{"formula": "vapor-phase ligand metathesis of GeCl₄ with BBr₃ giving GeBrCl₃ and BBr₂Cl", "xc": "ωB97X-D3(BJ)", "reacting Ge-Cl bond length in reactant 1 [angstrom]": 2.11, "Mayer's bond order for the reacting germanium-chlorine bond in the first-listed reactant": 1.12, "Ge Hirshfeld charge (first reactant) [e]": 0.42, "second reactant's reacting B–Br bond length [angstrom]": 1.89, "Mayer bond order (MBO) of the reactive B–Br bond in the second reactant": 1.38, "q_Hirshfeld(B) in reactant 2 [e]": 0.09}
{"formula": "the transition state of the gas-phase protolysis GeCl3OH + H2O → GeCl2(OH)2 + HCl", "case": "singlet path", "xc": "ωB97X-D3(BJ)", "length of the Ge-Cl bond being cleaved [angstrom]": 2.74, "Ge-Cl Mayer bond order (breaking bond)": 0.42, "length of the H-O bond being cleaved [angstrom]": 1.08, "H-O Mayer bond order (breaking bond)": 0.64, "distance between the Ge and O atoms of the bond being made [angstrom]": 1.90, "Ge–O Mayer bond order (forming bond)": 0.71}
{"formula": "GeClI₃ + HI → GeI₄ + HCl TS (protolysis, gas phase)", "case": "singlet path", "xc": "ωB97X-D3(BJ)", "length of the Ge-Cl bond being cleaved [angstrom]": 2.42, "Ge-Cl Mayer bond order (breaking bond)": 0.58, "length of the H-I bond being cleaved [angstrom]": 1.98, "H-I Mayer bond order (breaking bond)": 0.37, "distance between the Ge and I atoms of the bond being made [angstrom]": 2.86, "Ge–I Mayer bond order (forming bond)": 0.63}